orthorhombic TaTiO₄ (No. 31)
functional: PBEsol
net spin moment: 0.08 μB/atom